DFT results

formula, case, theory, remark, result
ALD surface step HI* + Cl* → HCl* + I* on Ir(111) with 7.8 nm⁻² of preadsorbed Cl, in-plane cell area 1.03 nm², RPBE//rev-vdW-DF2, "the layer rearranges into a higher form than its reference, and a lower one may exist; the barrier may be too high, as the path starts above the reactants' lowest state; the search may have missed a lower arrangement of the layer", activation barrier with respect to the separately adsorbed reactants 1.11 eV; ETS − E(separately adsorbed products) 2.39 eV
reaction Rh(CH2CHCHCH2)(Cp)* + H* → Rh(CH2CHCHCH2)* + CpH* on Rh(111) precovered with 12.7 H per nm², in-plane cell area 1.57 nm², rev-vdW-DF2, "this method missed its lab check on clean surfaces' barriers; an adsorbate's ring lies on the surface, and has nearly left its metal; an adsorbed state may be short-lived; the barrier may be too low, as DFT didn't follow the whole path", activation barrier with respect to the separately adsorbed reactants 0.75 eV
reaction of adsorbed Mo(acac)2 with adsorbed O to Mo(acac)* + CH₃C(O)₂CHC(CH₃)O* on Mo(111), acac: acetylacetonate, RPBE//rev-vdW-DF2, -, activation barrier with respect to the separately adsorbed reactants 1.55 eV
reaction Al(CH3CH(CH2)CH3)3I* + Cu* → Al(CH3CH(CH2)CH3)2I* + Cu(CH3CH(CH2)CH3)* on Al/Cu-terminated η2-CuAl(001) (axes b < c < a), -, optB88-vdW//rev-vdW-DF2, the same calculation in rev-vdW-DF2 missed its lab check; DFT didn't follow the whole path, activation barrier with respect to the separately adsorbed reactants 0.43 eV
reaction of adsorbed H₂O with adsorbed Cl to give adsorbed HCl and adsorbed OH on Ru(0001) pre-covered with 5.9 Cl atoms per nm², in-plane cell area 1.02 nm², optB88-vdW//rev-vdW-DF2, the same calculation in rev-vdW-DF2 missed its lab check on clean surfaces' barriers, activation barrier with respect to the separately adsorbed reactants 1.43 eV; ETS − E(separately adsorbed products) 0.21 eV
reaction Al(CH₃)₂Cl* + ZrI₄* → Al(CH₃)₂ClI* + ZrI₃* on D0₂₃-structured ZrAl₃(110) with Al termination, -, optB88-vdW//rev-vdW-DF2, "the same calculation in rev-vdW-DF2 missed its lab check; only an estimate, as no saddle converged", activation barrier with respect to the separately adsorbed reactants 0.90 eV